compound	case	theory	remark	result
bare C54-phase TiSi2(001)	N atom (bonded to 2 C and Sn; one of 2 alike) of intact adsorbed Sn(NMe2)4, adsorption density 0.64 nm⁻²	r²SCAN+rVV10	the thin slab distorts; the surface is metastable, as it has a lower form; partly dissociated, with a bond stretched by over 18%; at best metastable, as a reacted form is lower	shortest N–C bond 1.44 Å; longest N–C bond length 1.45 Å; interatomic distance between bonded N and Sn atoms 2.08 Å; height relative to the topmost heavy atom of the surface before adsorption 3.7 Å
bare AlN(10-10)	N atom (in C9H24HfN3; bonded to 2 C and Hf) of reacted Hf(NEtMe)4 (split into C9H24HfN3 (on Al and N) and C3H8N (on Al)), coverage 0.59 per nm²	r²SCAN+rVV10	other products may be lower	shortest N–C bond 1.45 Å; longest N–C bond length 1.46 Å; interatomic distance between bonded N and Hf atoms 2.07 Å; height relative to the topmost heavy atom of the surface before adsorption 3.8 Å
hydroxylated monoclinic HfO2(001), with 7.6 bridging OH per nm²	N atom (in C8H26N4Zr; bonded to 2 C and Zr; one of 2 alike) of reacted Zr(NMe2)4 (turned into C8H26N4Zr (with H2 from the slab, on O)), coverage 0.95 per nm²	r²SCAN+rVV10	other products may be lower	shortest N–C bond 1.44 Å; longest N–C bond length 1.45 Å; interatomic distance between bonded N and Zr atoms 2.08 Å; height relative to the topmost heavy atom of the surface before adsorption 2.8 Å
bare cubic TaN(100), distorted	N atom (in C12H30N4W; bonded to 2 C and W, and to Ta of the surface) of reacted W(NtBu)2(NMe2)2 (split into C10H24N3W (on N and Ta) and C2H6N (on Ta)), coverage 0.65 per nm²	r²SCAN+rVV10	the thin slab distorts; the surface is metastable, as it has a lower form; other products may be lower	shortest N–C bond 1.46 Å; longest N–C bond length 1.47 Å; interatomic distance between bonded N and W atoms 2.54 Å; N–Ta bond length to the surface 2.18 Å; height relative to the topmost heavy atom of the surface before adsorption 1.6 Å
adsorbate-free Cu (100) facet	N atom (in C6H18N3Sn; bonded to 2 C and Sn; one of 2 alike) of reacted Sn(NMe2)4 (split into C6H18N3Sn (on Cu) and C2H6N (on Cu)), adsorption density 0.99 nm⁻²	r²SCAN+rVV10	other products may be lower	shortest N–C bond 1.44 Å; longest N–C bond length 1.45 Å; interatomic distance between bonded N and Sn atoms 2.06 Å; height relative to the topmost heavy atom of the surface before adsorption 3.7 Å